Compound	Symmetry	Theory	N(E) within ~0.4 eV of EF [states/eV per atom]	G_VRH [GPa]	Polycrystalline Young's modulus (Hill) [GPa]	Frequency of the highest optical mode at Γ in the computed cell [cm^-1]	Poisson's ratio νH in the Hill approximation	Longitudinal sound speed in the polycrystalline material [km s⁻¹]
Al2PbSrO6	#225	PBEsol	0.611	79.93	205.3	737.8	0.284	6.210